Task: estimate the DD-RSH-CAM result for Zn on Nb's site in B-Nb2O5 [C2/c] (remark: a charge may not be stable).
Answer: transition level above valence band (+2/+1) 1.72 eV, transition level below conduction band (+2/+1) 3.10 eV, transition level above valence band (+1/0) 1.80 eV and transition level below conduction band (+1/0) 3.01 eV

Q: What does transition-state theory on HSE06-D3(BJ)//r2SCAN+rVV10 with a ωB97M-V cluster correction give for the etch step (*Si)(*SiH)2Si(OCH3) + H2O(g) → (*Si)(*SiH)Si(OCH3)(OH) + *SiH2 (H2O breaking the Si-Si chain bond) on hydrogen-terminated silicon (110) with one Si-H bond per top-layer atom (lateral cell size: 1.25 nm²) (remark: r2SCAN+rVV10 missed its lab check on barriers)?
A: The log10 of the rate of crossing the barrier in s⁻¹ (from the gas at 1 Torr, per free site, 25 °C) is -32.4, the log10 of the rate of crossing the barrier in s⁻¹ (from the gas at 1 Torr, per free site, 250 °C) is -17.6, the log10 of the rate of crossing the barrier in s⁻¹ (from the gas at 1 Torr, per free site, 600 °C) is -9.5 and the log10 of the rate constant of crossing the barrier in s⁻¹ (from the adsorbed state, 25 °C) is -25.4.

Task: estimate the rev-vdW-DF2 result for inward hopping of Si at the Pd (111) facet (1.7 Si atoms/nm², from the most stable surface site to the most stable site 2.15–4.3 Å below the surface) (remark: not checked against measurements; the saddle leads to a state with a displaced host atom; not the effective barrier, as the route passes a lower minimum that would trap the atom).
Answer: energy of the saddle point relative to the starting site (without zero-point energy) 1.08 eV

Q: What does rev-vdW-DF2 on r2SCAN+rVV10 geometries give for the reaction Si-O + H2 → Si-H + H-O of one molecule with one Si-O bond in SiOₓ (amorphous, x = 1.75, cell formula Si$_{40}$O$_{70}$) (one bond chosen for product stability, 1.63 Å long, coordination 4 O at the attacked Si and 2 Si at the leaving O, angle at that O 139°) (remark: barely checked against measurements; the glass is a bond-switching model; probably about 0.2 eV too low, to judge by coupled cluster on molecules)?
A: The transition-state energy (relative to the free gas and the empty glass) is 2.26 eV and the activation barrier (from the molecule's lowest state beside the bond) is 2.36 eV.

Q: What does PBE0-D3(BJ) on r2SCAN+rVV10 geometries give for the reaction Ti-O + HCl → Ti-Cl + H-O of one molecule with one Ti-O bond in amorphous SrTiO3 (mean over 3 typical bonds) (remark: the same calculation in r2SCAN+rVV10 missed its lab check on reaction energies; a learned potential made the glass; the search is unsure in glasses with a metal; at some sites the attacked bond doesn't fully break; at some sites it includes a lasting rearrangement of the glass)?
A: The reaction energy (from the free gas and the empty glass, negative if favourable) is -0.05 eV.

Task: estimate the HSE06-D3(BJ)//r2SCAN+rVV10 result for the reaction O-H* + O-VCl3* → (O)2VCl2* + HCl (later ligand exchange; following O-H* + VCl4 → O-VCl3* + HCl; the grafted V is bonded to one O and one OH of the surface) on amorphous SiO$_{2}$ with 4.1 OH groups per square nanometer (1.45 nm² simulation cell) (remark: not checked against measurements; one patch of a glass that a learned potential made).
Answer: reaction energy (to the separated products) 0.68 eV, reaction energy (to the adsorbed products, before desorption) 0.31 eV and desorption energy of the gaseous product 0.37 eV

Task: estimate the LAK on r2SCAN geometries result for an O atom (bonded to 2 In and 1 Zn; 3.98 Å from the defect) at an O vacancy with one H 2.2 Å away (charge -1; as H on metal; the missing O was bonded to 2 In and 1 Zn; the metals nearest to the vacant site are Zn at 1.7 Å, In at 1.7 Å, In at 1.9 Å, Zn at 3.1 Å and Zn at 3.5 Å) in non-crystalline In-Zn oxide of metal composition In:Zn = 1:1 (remark: such values missed their lab check; a learned potential made the glass; it may ionize in a larger cell; metals trap two of the electrons, and in HSE06 such forms are almost never as stable as charge +1).
Answer: quadrupole coupling C_Q of ¹⁷O 4.87 MHz

Q: What does r2SCAN-D4/SMD//B3LYP-D4 give for HF$_{2}$⁻-mediated Sn–O bond scission in the SnO$_{2}$ model cluster Sn(OH)F$_{2}$-OSn(OH)$_{3}$ in water (3 extra explicit H2O, [etchant] = 1 M, incoming ligand coordinates to the metal first) (remark: this method missed its lab check; the metal has fewer neighbors than in many solids, so may react far more easily than its film; the metal may hold too few waters; ωB97M-V's barriers on metals are below measured ones; forms with a further bridge, which can be much lower, were left out)?
A: The Gibbs energy barrier at 25 °C (largest rise from the reactants or any minimum reached first) is 78.6 kJ/mol and the log10 of the Eyring rate per bond in s⁻¹ (25 °C, 1 mol/L of etchant) is -1.0.

Q: What does binary-encounter-Bethe (BEB) theory on G0W0 levels//ωB97X-D3(BJ) give for gaseous HfF3(OH) (name: trifluoro(hydroxo)hafnium) (remark: not checked against measurements)?
A: The total electron-impact ionization cross section at 15 eV is 0.183 Å², the total electron-impact ionization cross section at 20 eV is 1.76 Å², the total electron-impact ionization cross section at 30 eV is 4.51 Å², the total electron-impact ionization cross section at 50 eV is 7.38 Å², the total electron-impact ionization cross section at 70 eV is 8.61 Å² and the total electron-impact ionization cross section at 100 eV is 9.15 Å².

Task: estimate the PBEsol on r2SCAN+rVV10 geometries result for a slab model of the tetragonal HfO$_{2}$ (101) surface (P42/nmc, free-standing, 5 cation layers) (reference cell for hkl: 3.6 × 3.6 × 5.2 Å, adsorbate loading per face: 5 H$_{2}$O per 45 Å²) (remark: the same calculation in r2SCAN+rVV10 missed its lab check; the bare film is only metastable; it may have no barrier to the lower form; only metastable).
Answer: energy change from the bare film (per H2O taken up, negative if favorable) -1.043 eV

Q: What does LAK on r2SCAN geometries give for an O atom (bonded to 3 Ga; 3.35 Å from the defect) at interstitial H (charge +1; as a hydroxyl; nearest metals Ga at 2.4 Å, Ga at 2.5 Å, Zn at 2.9 Å, In at 3.1 Å and Ga at 3.2 Å) in amorphous oxide with a metal composition of In:Ga:Zn = 1:2:1 (remark: such values missed their lab check; a learned potential made the glass)?
A: The quadrupole coupling C_Q of ¹⁷O is 3.67 MHz.

Task: estimate the ωB97M-V/SMD//B3LYP-D4 result for the aqueous hydrolysis of the silicon model compound SiH(SiH$_{3}$)$_{2}$-SiH$_{3}$ at the Si-Si bond (no additional explicit waters, 1 M etchant, direct pathway without adduct formation) (remark: this method missed its lab check).
Answer: Gibbs energy barrier at 25 °C (largest rise from the reactants or any minimum reached first) 180.4 kJ/mol and log10 of the Eyring rate per bond in s⁻¹ (25 °C, in pure water) -18.8

Task: estimate the r2SCAN with a full core hole result for an O atom (neighbours Ga at 1.84 Å (which has 4 O), Zn at 1.97 Å (4 O), In at 2.08 Å (6 O)) in amorphous InGaZnO$_{4}$ quenched at 270 K/ps (defect-free, melt-quenched sample 6, broadened by 1 eV, energy scale aligned to the experimental peak of ZnO) (remark: not checked against measurements; a learned potential made the glass).
Answer: peak cross-section of the O K-edge absorption (1st of 3 peaks) 1.07 Mb, peak cross-section of the O K-edge absorption (2nd of 3 peaks) 0.68 Mb and peak cross-section of the O K-edge absorption (3rd of 3 peaks) 0.60 Mb

Task: estimate the PBEsol on r2SCAN geometries result for calcium diffusion via vacancies in Ti$_{5}$Si$_{3}$ [P6$_{3}$/mcm] (substitutional on the Ti site, paired with V_Ti) (remark: the same calculation in r2SCAN missed its lab check; an upper bound).
Answer: activation energy of diffusion at a fixed vacancy concentration 2.67 eV

Task: estimate the transition-state theory on ωB97M-V//r2SCAN+rVV10 result for the etch step (*Ge)3GeBr + H2O(g) → (*Ge)2GeBr(OH) + *GeH (H2O breaking the Ge-Ge back bond) on Ge(111) with one H bonded to every outermost Ge atom (in-plane supercell area: 1.25 nm2) (remark: r2SCAN+rVV10 missed its lab check on barriers).
Answer: log10 of the rate of crossing the barrier in s⁻¹ (from the gas at 1 Torr, per free site, 25 °C) -34.3, log10 of the rate of crossing the barrier in s⁻¹ (from the gas at 1 Torr, per free site, 250 °C) -18.6, log10 of the rate of crossing the barrier in s⁻¹ (from the gas at 1 Torr, per free site, 600 °C) -10.0, log10 of the rate constant of crossing the barrier in s⁻¹ (from the adsorbed state, 25 °C) -28.3 and log10 of the rate constant of crossing the barrier in s⁻¹ (from the adsorbed state, 250 °C) -11.7

Q: What does r2SCAN + T-matrix and Boltzmann transport give for a substitutional vanadium impurity at the aluminum site in alpha-Al$_{2}$O$_{3}$ (neutral defect with 2 unpaired electrons, concentration 1 × 10²⁰ cm⁻³, directionally averaged) (remark: this method missed its lab check; leaves out scattering by the defect's spin or reorientation)?
A: The lattice thermal conductivity at 300 K (with only the defect's mass change) is 37.2 W/(m K) and the lattice thermal conductivity at 300 K (with only the defect's force-constant change) is 37.9 W/(m K).

Task: estimate the binary-encounter-Bethe (BEB) theory on G0W0 levels//ωB97X-D3(BJ) result for gaseous NiCl2(py) (name: dichloro(pyridine)nickel) (remark: not checked against measurements).
Answer: total electron-impact ionization cross section at 100 eV 21.9 Å², total electron-impact ionization cross section at 200 eV 18.1 Å², total electron-impact ionization cross section at 500 eV 11.1 Å² and total electron-impact ionization cross section at 1000 eV 6.86 Å²

Q: What does r2SCAN+rVV10//rev-vdW-DF2 give for the reaction iPr-dad* → CH3CH(CH3)NCHCH* + CH3CH(CH3)N* on Ni/Si-terminated NiSi(010) (axes b < a < c) (iPr-dad: 1,4-diisopropyl-1,4-diazabutadiene) (remark: the same calculation in rev-vdW-DF2 missed its lab check)?
A: The activation barrier from the adsorbed reactant is 0.69 eV and the energy of the transition state relative to the gas-phase reactant is -3.05 eV.

Task: estimate the DD-r2SCAN result for the C$_{Si}$-Cl$_{C}$ associate in 4H-SiC (C at the h site, Si at the k site, total moment 0 μB for q = +3 and 1 μB for q = +2, metastable geometry for q = +2) (remark: such values missed their lab check).
Answer: emission width at 0 K (electron capture at charge +3) 0.41 eV and emission width at 0 K (hole capture at charge +2) 0.45 eV

Task: estimate the LAK with a full core hole on r2SCAN geometries result for an O atom (neighbours Zn at 1.96 Å (which has 4 O), In at 2.12 Å (6 O), In at 2.22 Å (6 O), In at 2.32 Å (5 O); 2.15 Å from the defect) at an O vacancy (charge 0; the missing O was bonded to 3 In and 1 Zn; nearest metals In at 1.8 Å, Zn at 2.1 Å, In at 2.3 Å, In at 2.3 Å and Ga at 3.3 Å) in amorphous oxide with a metal composition of In:Ga:Zn = 2:1:1 (remark: such values missed their lab check; a learned potential made the glass).
Answer: shift of the onset of the O K-edge absorption (relative to the same atom without the defect) -0.32 eV and shift of the centroid of the O K-edge absorption (relative to the same atom without the defect) 0.05 eV

Q: What does RPBE//rev-vdW-DF2 give for the reaction Mo(CH2CHCH2)Cp(CO)2* → Mo(CH2CHCH2)(CO)2* + (Cp)* on Mo(321)?
A: The energy of the transition state relative to the gas-phase reactant is -1.91 eV.

Task: estimate the HSE06 on r2SCAN geometries result for an O atom (bonded to 2 In, 1 Ga and 1 Zn; 2.86 Å from the defect) at an O vacancy holding one H (charge +1; as H on metal; the missing O was bonded to 2 Ga and 1 Zn; nearest metals Ga at 1.7 Å, Zn at 2.1 Å, Ga at 2.8 Å, Zn at 2.9 Å and In at 3.4 Å) in amorphous oxide with a metal composition of In:Ga:Zn = 2:1:2 (remark: such values missed their lab check; a learned potential made the glass; includes a lasting rearrangement of the glass).
Answer: quadrupole coupling C_Q of ¹⁷O 3.10 MHz

Task: estimate the TASK result for N_O near the SiO$_{2}$/Al$_{0.25}$Ga$_{0.75}$N polar-face interfaces (2.2 Å deep in a-SiO$_{2}$ beyond interface no. 1 (metal-polar Al$_{0.25}$Ga$_{0.75}$N(0001)), site bound to 2 Si) (remark: one site in one model; includes a wider rearrangement of the stack; the same calculation in HSE06 missed its lab check).
Answer: effective correlation energy U (charge +1) -0.42 eV, effective correlation energy U (charge 0) 0.54 eV and effective correlation energy U (charge -1) 4.18 eV

Task: estimate the DFT (r2SCAN) result for the point defect Cd$_{N}$ in TiN [Fm$\bar{3}$m].
Answer: Bader charge of Cd -0.57 e, magnetic moment of Cd 0 μB, relaxation volume 17.0 Å³, shortest Cd-Ti distance 2.40 Å and shortest Cd-N distance 3.01 Å

Q: What does LAK with a full core hole on r2SCAN geometries give for the mean spectrum of 8 random O atoms in non-crystalline In-Ga oxide of metal composition In:Ga = 2:1 (defect-free, melt-quenched sample 5, broadened by 1 eV, energy scale aligned to the experimental peak of ZnO) (remark: such values missed their lab check; a learned potential made the glass)?
A: The onset of the O K-edge absorption (where the cross-section reaches 0.25 Mb) is 531.96 eV, the centroid of the O K-edge absorption (over 528 to 548 eV) is 538.52 eV, the peak energy of the O K-edge absorption (1st of 2 peaks) is 534.0 eV and the peak energy of the O K-edge absorption (2nd of 2 peaks) is 538.5 eV.

Q: What does hybrid DFT (HSE06) give for substitutional Zn on an Hf site near the amorphous HfO$_{2}$/amorphous InGaZn$_{4}$O$_{7}$ interface (a-HfO$_{2}$ side of interface 2, 1.9 Å in, bonded to 8 O, E$_{F}$ = E$_{VBM}$ of amorphous InGaZn$_{4}$O$_{7}$, against elemental hcp Zn and hcp Hf) (remark: one site in one model; not converged with the cell's size; a hybrid's energy for a metal is a doubtful reference; not checked against measurements)?
A: The formation energy (charge 0) is 8.51 eV.

Q: What does TASK on r2SCAN geometries give for Ga_Cd-doped wurtzite CdSe (P63mc, 2.78% of Cd sites, 4.9×10²⁰ cm⁻³) (periodically repeated neutral impurity, at the pure host's r2SCAN+rVV10 lattice constants, SOC not included) (remark: the same calculation in HSE06 missed its lab check)?
A: The Fermi level above the valence band edge is 2.841 eV and the rise of the absorption edge is 0.885 eV.

Task: estimate the B3LYP-D4/C-PCM result for the second intermediate minimum on the reaction path for Si–N bond rupture by H2O with H$_{3}$PO$_{4}$ assistance in the water-solvated SiN_x model cluster Si(NHSiH$_{3}$)(NH$_{2}$)$_{2}$-NH$_{2}$ (3 further explicit waters, etchant at 1 mol/L, associative path; at this point: adduct).
Answer: Si-N distance (bond to the leaving group) 1.747 Å and angle between the new bond and the bond to the leaving group 120 degrees

Q: What does DFT (r2SCAN) give for the B$_{Al}$-Be$_{Al}$ associate in AlN (charge 0, C1 symmetry, local vibrational mode: the only one, in a phonon gap) (remark: its lab check passed, but had no case like this)?
A: The isotope shift of the harmonic wavenumber (¹⁰B in place of ¹¹B at the defect's B) is 4.9 cm-1.

Q: What does HSE06 ΔSCF on r2SCAN geometries give for an O atom (neighbours Ga at 1.81 Å (which has 3 O), Zn at 1.95 Å (4 O), In at 2.14 Å (5 O); 1.96 Å from the defect) at an O vacancy holding one H (charge +1; as H on metal; the missing O was bonded to 1 In, 2 Ga and 1 Zn; nearest metals Ga at 1.8 Å, Zn at 2.2 Å, In at 2.4 Å, Ga at 3.1 Å and Zn at 3.5 Å) in amorphous oxide with a metal composition of In:Ga:Zn = 2:3:1 (remark: not checked against measurements; a learned potential made the glass; includes a lasting rearrangement of the glass; without the cell's charged background, about 0.2 eV higher per unit of positive charge)?
A: The core-level O 1s binding-energy shift (relative to its element's mean in the defect-free film) is -0.23 eV.

Task: estimate the TASK on r2SCAN+rVV10 geometries result for MoS$_{2}$ (2H polytype, P63/mmc) containing 7.7×10²⁰ N atoms per cm³ on 2.08% of its S lattice sites (layered bulk crystal, periodic neutral dopants, pristine r2SCAN+rVV10 cell, no SOC) (remark: the same calculation in HSE06 missed its lab check).
Answer: optical effective mass (undoped host with as many holes in jellium) 0.824 m_e and unscreened plasma energy (undoped host with as many holes in jellium) 1.13 eV

Q: What does DFT (r2SCAN) give for the Nb$_{Zr}$-H$_{i}$ associate in monoclinic ZrO$_{2}$ (charge +1, C1 symmetry, local vibrational mode: the 2nd highest of 2, a bend or wag of H across its bond to O)?
A: The harmonic wavenumber is 952 cm-1 and the harmonic wavenumber (¹⁸O in place of ¹⁶O at an O 0.98 Å from the defect's H) is 950 cm-1.